DFT results

Si0.5Ge0.5(100) with OH on each dimer's Si and H on its Ge, on alternate sides of the row, reaction MoOCl4 → MoOCl3* + Cl* (opening one of the surface's Si-Ge bonds), 1.22 nm² surface unit cell; optB88-vdW//r²SCAN+rVV10 (remark: r2SCAN+rVV10 missed its lab check on barriers; a lower path may exist; an electron probably moves on adsorption; one random arrangement of the alloy; the saddle covers only part of the step; the saddle may be that of another motion); energy barrier with respect to the adsorbed state: 1.39 eV
bare Cu(111), bis(ethylcyclopentadienyl)ruthenium adsorbed on a full inhibitor layer of 1,3-diisopropylimidazol-2-ylidene (bound by IiPr → IiPr*; 1.3 per nm²), less one molecule per cell,, 1.48 nm² cell; transition-state theory on r²SCAN+rVV10 (remark: not checked against measurements; with estimated vibrations); Arrhenius parameter E_a of molecular desorption at 250 °C: 1.10 eV; log10 of the pre-exponential for desorption of the adsorbed molecule without reaction, in s⁻¹, at 250 °C: 18.2; lg(k_des/s⁻¹), molecular desorption, T = 150 °C: 5.1; lg(k_des/s⁻¹), molecular desorption, T = 250 °C: 7.6; lg(k_des/s⁻¹), molecular desorption, T = 350 °C: 9.3
clean (0001) facet of Ru, reaction Hf(NMe2)4 → C8H23HfN4* + H* (by C-H scission; Hf(NMe2)4 = tetrakis(dimethylamido)hafnium) at a full inhibitor layer of butyl(dimethylamino)dimethylsilane (bound by SiMe2(nBu)(NMe2) → SiC8H20N* + ½ H2; 1.9 per nm²), less one molecule per cell,, 1.57 nm² surface unit cell; r²SCAN+rVV10 (remark: not checked against measurements; a higher saddle may lie on the way; an unconfirmed saddle; the inhibitors move aside, over an unknown barrier); transition-state energy relative to the separated reactants: -2.17 eV; energy barrier with respect to the adsorbed state: 0.21 eV; change in transition-state energy due to the inhibitor (inhibited − uninhibited, most favorable site on each): 1.40 eV
clean (111) facet of Ir, MoO2Cl2 adsorbed on a full inhibitor layer of (dimethylamino)trimethylsilane (bound by SiMe3(NMe2) → SiC5H14N* + ½ H2; 1.9 per nm²), 1.59 nm² surface unit cell; rev-vdW-DF2//r²SCAN+rVV10 (remark: not checked against measurements); non-dissociative adsorption energy (negative if bound): -0.59 eV
bare W(110), reaction C4H9S* + H2O → BuSH + OH* at a full inhibitor layer of butanethiol (bound by BuSH → C4H9S* + ½ H2; 6.1 per nm²), 1.48 nm² cell; r²SCAN+rVV10; H–S separation at the saddle point for the bond that forms: 1.45 Å; d_TS(O–H) of the bond cleaved in the reaction: 1.45 Å; S-W interatomic distance at the TS geometry (min. of 3 bonds broken in the reaction): 2.54 Å; longest sulfur–tungsten distance in the transition state among the 3 such bonds broken in the reaction: 3.61 Å; lower bound on ν_imag of the transition state: 468 cm⁻¹; zero-point correction to the TS energy referenced to the separated reactants: -0.02 eV
F-terminated amorphous HfO2 (6.7 F nm⁻²), reaction F* + HfCp(NMe2)3 → NMe2* + Hf(C5H5)F(NMe2)2 (HfCp(NMe2)3 = (cyclopentadienyl)tris(dimethylamido)hafnium), 1.19 nm² surface unit cell; ωB97M-V//r²SCAN+rVV10 (remark: r2SCAN+rVV10 missed its lab check on barriers; one patch of a glass that a learned potential made; the saddle may be that of another motion; the slab has a lower form); energy barrier with respect to the adsorbed state: 1.21 eV; transition-state energy relative to the separated reactants: -1.35 eV
wurtzite CoO(0001) with 5.7 bridging OH per nm² (a model of cobalt's native oxide), reaction HfCl4 → HfCl3* + Cl* at a full inhibitor layer of butylphosphonic acid (bound by BuPO3H2 → PC4H10O3* + H*; 2.8 per nm²), 1.40 nm² cell; optB88-vdW//r²SCAN+rVV10 (remark: not checked against measurements; other bonds change too; this method nearly closes the oxide's gap); energy of the adsorbed products relative to the separated reactants: -2.07 eV
unpassivated (111)-oriented CoSi2 with a terminal Si-Co-Si trilayer, reaction [C6H5N]H* + Hf(NMe2)4 → [C6H5N]Hf(NMe2)3* + HNMe2 (Hf(NMe2)4 = tetrakis(dimethylamido)hafnium) at a full inhibitor layer of aniline (bound by aniline → C6H6N* + H*; 3.6 per nm²), 1.10 nm² surface unit cell; r²SCAN+rVV10 (remark: not checked against measurements; from a constrained structure, not a true saddle); transition-state energy relative to the separated reactants: 4.63 eV; energy barrier with respect to the adsorbed state: 5.39 eV
Si(100)-(2×1), with one NH2 and one H on each dimer, and every NH2 on the same side of the row, reaction Si-H* + Ru(EtCp)2 → Si-Ru(EtCp)* + EtCpH (Ru(EtCp)2 = bis(ethylcyclopentadienyl)ruthenium) at a full inhibitor layer of butanethiol (bound by BuSH + NH2* → C4H9S* + NH3; 3.4 per nm²), less one molecule per cell,, 1.18 nm² cell; r²SCAN+rVV10 (remark: a spectator ligand has slipped on or left its metal; an unconfirmed saddle); TS bond length of the reacting H–C pair: 2.68 Å; TS bond length of the reacting Ru–Si pair: 3.37 Å; TS bond length of the reacting Si–H pair: 1.57 Å; reacting ruthenium–carbon distance at the transition state, shortest of 5: 2.12 Å; TS Ru–C distance (reacting, longest of 5): 2.15 Å
OH-terminated wurtzite ZnO(0001) with a bridging hydroxyl density of 5.6 nm⁻², reaction [C6H6N]* + HfCl4 → Cl* + [C6H6N]HfCl3 at a full inhibitor layer of aniline (bound by aniline + OH* → C6H6N* + H2O; 4.9 per nm²), less one molecule per cell,, A = 1.44 nm², P = 10 Pa; transition-state theory on HSE06-D3(BJ)//r²SCAN+rVV10 (remark: not checked against measurements; from a constrained structure, not a true saddle; in the adsorbed product the ligand only bridges to the surface; the constraint may raise the top; the polar slab has an unscreened field; with estimated vibrations); log10 of the site-normalised net rate (s⁻¹) at 150 °C, parallel reactions not considered: -6.6; log10 of the site-normalised net rate (s⁻¹) at 250 °C, parallel reactions not considered: -5.6; log10 of the site-normalised net rate (s⁻¹) at 350 °C, parallel reactions not considered: -4.8
(0001) facet of hexagonal La2O3 bearing 10.0 hydroxyl (OH) groups per square nanometer, reaction [C6H6N]* + HfCl4 → Cl* + [C6H6N]HfCl3 at a full inhibitor layer of aniline (bound by aniline + OH* → C6H6N* + H2O; 3.3 per nm²), 1.20 nm² surface unit cell; ωB97M-V//r²SCAN+rVV10 (remark: not checked against measurements; in the adsorbed product the ligand only bridges to the surface; other bonds change too; the slab has a lower form; the surface has many forms, and lower ones may exist); energy of the adsorbed products relative to the separated reactants: -1.35 eV
hydroxylated monoclinic ZrO2 (-111) surface with a bridging OH density of 4.5 nm⁻², reaction Ru(acac)3 → RuC15H21O6* (in which its C bonds to the surface's O; Ru(acac)3 = tris(acetylacetonato)ruthenium), A = 1.33 nm², P = 10 Pa; transition-state theory on HSE06-D3(BJ)//r²SCAN+rVV10 (remark: r2SCAN+rVV10 missed its lab check on sticking probabilities; a lower, reacted state exists; crowded by its periodic images; the product can fall back, so it assumes a further step that takes 1 s); log10 of the site-normalised net rate (s⁻¹) at 150 °C, parallel reactions not considered: 2.3; log10 of the site-normalised net rate (s⁻¹) at 250 °C, parallel reactions not considered: -0.1; log10 of the site-normalised net rate (s⁻¹) at 350 °C, parallel reactions not considered: -3.0; log10 of the site-normalised net rate (s⁻¹) at 450 °C, parallel reactions not considered: -5.1
bare Mo(110), reaction MoO2Cl2 → MoOCl2* + O* at a full inhibitor layer of CF3C2H4SH (bound by CF3C2H4SH → C3H4SF3* + ½ H2; 5.9 per nm²), 1.54 nm² cell, gas at 10 Pa; transition-state theory on optB88-vdW//r²SCAN+rVV10 (remark: not checked against measurements; from a constrained structure, not a true saddle; its electronic state is in doubt; the final products' energy is unknown; the top may be a constrained point on the way into the layer; with estimated vibrations); log10 of the site-normalised net rate (s⁻¹) at 250 °C, parallel reactions not considered: -37.8; log10 of the site-normalised net rate (s⁻¹) at 400 °C, parallel reactions not considered: -29.6; log10 of the site-normalised net rate (s⁻¹) at 550 °C, parallel reactions not considered: -24.3
disordered RuO2 adlayer on Ru(0001) with surface OH coverage of 3.8 per nm² (model of native RuOx on Ru), bis(ethylcyclopentadienyl)ruthenium adsorbed on a full inhibitor layer of acetic acid (bound by AcOH + OH* → C2H3O2* + H2O; 3.8 per nm²), 1.57 nm² surface unit cell; r²SCAN+rVV10 (remark: one patch of a glass that a learned potential made); minimum H(molecule)–O(surface) distance: 2.31 Å; Δz of the precursor's Ru from the undisturbed layer's top heavy atom, positive above it: -0.3 Å; sum of the Bader net atomic charges over the adsorbed molecule: 0.18 e
Ge(100)-(2×1), with one H on each dimer atom, reaction Ge-H* + MoOCl4 → Ge-Cl* + MoHOCl3, 1.28 nm² cell; HSE06-D3(BJ)//r²SCAN+rVV10 (remark: r2SCAN+rVV10 missed its lab check on barriers; an electron probably moves on adsorption; its electronic state is in doubt); energy barrier with respect to the adsorbed state: 0.91 eV
clean (100)-oriented TiN surface, reaction Mo(CO)6 → Mo(CO)5* + CO* at a full inhibitor layer of trichloro(propyl)silane (bound by Si(nPr)Cl3 → SiC3H7Cl2* + Cl*; 1.7 per nm²), less one molecule per cell,, A = 1.78 nm², P = 10 Pa; transition-state theory on optB88-vdW//r²SCAN+rVV10 (remark: not checked against measurements; its electronic state is in doubt; with estimated vibrations); Arrhenius activation energy at 250 °C, relative to the adsorbed state: 0.94 eV; lg(k/s⁻¹) for the reaction starting from the adsorbed state, 250 °C: 4.0; log k_b (base 10, backward reaction, s⁻¹) at 250 °C: 11.3; base-10 logarithm of the per-site forward rate in s⁻¹ at 250 °C, assuming no reverse reaction: 2.2
a-SiO2 (4.1 OH/nm²), reaction O-H* + GaCl3 → O-GaCl2* + HCl at a full inhibitor layer of (dimethylamino)trimethylsilane (bound by SiMe3(NMe2) + H* → SiC3H9* + C2H7N; 2.8 per nm²), less one molecule per cell,, A = 1.45 nm², P = 10 Pa; transition-state theory on r²SCAN+rVV10 (remark: not checked against measurements; one patch of a glass that a learned potential made; the slab has a lower form; with estimated vibrations); log10 of the site-normalised net rate (s⁻¹) at 150 °C, parallel reactions not considered: 3.1; log10 of the site-normalised net rate (s⁻¹) at 250 °C, parallel reactions not considered: 2.5; log10 of the site-normalised net rate (s⁻¹) at 350 °C, parallel reactions not considered: 2.0
amorphous Si3N4 with 4.3 NH2 and 4.3 NH per nm², tricarbonyl(trimethylenemethane)ruthenium adsorbed on a full inhibitor layer of 1,2-ethanedithiol (bound by ethanedithiol + NH2* → C2H5S2* + NH3; 3.4 per nm²), less one molecule per cell,, 1.16 nm² cell; transition-state theory on HSE06-D3(BJ)//r²SCAN+rVV10 (remark: not checked against measurements; one patch of a glass that a learned potential made; the reference layer relaxed to a lower form; the slab has a lower form; with estimated vibrations); Arrhenius parameter E_a of molecular desorption at 250 °C: 0.72 eV; lg(k_des/s⁻¹), molecular desorption, T = 150 °C: 8.9; lg(k_des/s⁻¹), molecular desorption, T = 250 °C: 10.6; lg(k_des/s⁻¹), molecular desorption, T = 350 °C: 11.7
amorphous MoO3 with 4.1 OH per nm² (a model of molybdenum's native oxide), reaction [C4H9S]* + Ru(tmm)(CO)3 → [C4H9S]Ru(tmm)(CO)2* + CO (Ru(tmm)(CO)3 = tricarbonyl(trimethylenemethane)ruthenium) at a full inhibitor layer of butanethiol (bound by BuSH + OH* → C4H9S* + H2O; 4.1 per nm²), 1.46 nm² cell; rev-vdW-DF2//r²SCAN+rVV10 (remark: not checked against measurements; from a constrained structure, not a true saddle; one patch of a glass that a learned potential made); transition-state energy relative to the separated reactants: 1.74 eV; energy barrier with respect to the adsorbed state: 2.39 eV
a-Al2O3 (7.2 OH/nm²), reaction O-H* + WF6 → O-WF5* + HF at a full inhibitor layer of (dimethylamino)trimethylsilane (bound by SiMe3(NMe2) + H* → SiC3H9* + C2H7N; 2.7 per nm²), 1.11 nm² surface unit cell; r²SCAN+rVV10 (remark: not checked against measurements; one patch of a glass that a learned potential made; the slab has a lower form); transition-state energy relative to the separated reactants: 0.90 eV; energy barrier with respect to the adsorbed state: 1.36 eV; change in transition-state energy due to the inhibitor (inhibited − uninhibited, most favorable site on each): 1.62 eV; energy of the adsorbed products relative to the separated reactants: 0.32 eV; net reaction energy with reactants and products at infinite separation: 0.12 eV
bare W2N(001) isostructural with tetragonal β-Mo2N, MoO2Cl2 adsorbed on a full inhibitor layer of (dimethylamino)trimethylsilane (bound by SiMe3(NMe2) → SiC5H14N* + ½ H2; 2.0 per nm²), 1.46 nm² surface unit cell; r²SCAN+rVV10 (remark: its electronic state is in doubt; the slab has a lower form); minimum Cl(molecule)–W(surface) distance: 2.48 Å; minimum O(molecule)–W(surface) distance: 1.92 Å; Δz of the precursor's Mo from the undisturbed layer's top heavy atom, positive above it: -2.8 Å; sum of the Bader net atomic charges over the adsorbed molecule: -1.78 e
amorphous Si2N2O with 1.7 NH2, 3.4 OH and 3.4 NH per nm², tetrakis(dimethylamido)hafnium adsorbed on a full inhibitor layer of (dimethylamino)trimethylsilane (bound by SiMe3(NMe2) + H* → SiC3H9* + C2H7N; 2.5 per nm²), less one molecule per cell,, 1.18 nm² cell; rev-vdW-DF2//r²SCAN+rVV10 (remark: not checked against measurements; one patch of a glass that a learned potential made; the slab has a lower form); non-dissociative adsorption energy (negative if bound): -0.75 eV
clean (111) facet of Rh, reaction MoCl5 → MoCl4* + Cl* at a full inhibitor layer of aniline (bound by aniline → C6H6N* + ½ H2; 3.0 per nm²), less one molecule per cell,, 0.99 nm² surface unit cell; r²SCAN+rVV10 (remark: other bonds change too; r2SCAN+rVV10's magnetism here may be an artefact; the inhibitors move aside, over an unknown barrier); transition-state Bader charge of the reacting Mo atom: 1.52 e; transition-state Bader charge of the reacting Cl atom: -0.48 e